Simulation summary

PBEsol run on Ge6SiC (Cm, #8), (010) slab, 5.6 Å thick layer finished: surface energy = 0.86 J m⁻²
optB86b-vdW run on Ni3Ta (P6_3/mmc, #194), (0001) slab, 8.5 Å thick layer (remark: doubtful: it includes the strain energy of another functional's geometry) finished: surface energy = 2.53 J m⁻²
LDA run on In3ZnSr4 (P4/mmm, #123), (110) slab, 5.6 Å thick layer (remark: doubtful: it includes the strain energy of another functional's geometry) finished: surface energy = 0.73 J m⁻²
r2SCAN run on Pt5Rh4 (I4/mmm, #139), (100) slab, 8.2 Å thick layer finished: surface energy = 2.37 J m⁻²
MACE-MPA-0+D3(BJ) (machine-learned potential) run on AuLaO (P4/nmm, #129), (101) slab, 7.0 Å thick layer finished: surface energy = 1.05 J m⁻²
r2SCAN run on CuRu6Ta5 (Immm, #71), (001) slab, 6.6 Å thick layer finished: surface energy = 2.74 J m⁻²
r2SCAN run on NiMnGe (Pnma, #62), (001) slab, 3.5 Å thick layer finished: surface energy = 1.47 J m⁻²
HSE06 run on Zn2MgSe2Te (Cm, #8), (010) slab, 4.2 Å thick layer finished: surface energy = 0.28 J m⁻²
HSE06 run on Al2GaAs3 (P6_3mc, #186), (10-10) slab, 10.4 Å thick layer finished: surface energy = 0.68 J m⁻²
HSE06 run on Li2RbF3 (Immm, #71), (100) slab, 5.8 Å thick layer finished: surface energy = 0.39 J m⁻²
PET-OMAD-S (machine-learned potential) run on GaCu2RuSc4 (R-3m, #166), (10-10) slab, 6.6 Å thick layer finished: surface energy = 1.63 J m⁻²
optB88-vdW run on Ni3Pt (I4/mmm, #139), (100) slab, 7.2 Å thick layer (remark: doubtful: it includes the strain energy of another functional's geometry) finished: surface energy = 2.46 J m⁻²
r2SCAN run on Co6Nb6Ta (R-3m, #166), (10-11) slab, 12.6 Å thick layer finished: surface energy = 3.00 J m⁻²
r2SCAN run on PbSr2 (Pnma, #62), (001) slab, 15.1 Å thick layer finished: surface energy = 0.55 J m⁻²
HSE06 run on MnFe4PtNi4 (P4mm), (110) surface, 5.4 Å film (remark: doubtful: it includes the strain energy of another functional's geometry) finished: surface energy = 1.74 J m⁻²
WC run on Na5GaGe2 (P21/m), (001) surface, 8.1 Å film (remark: doubtful: it includes the strain energy of another functional's geometry) finished: surface energy = 0.32 J m⁻²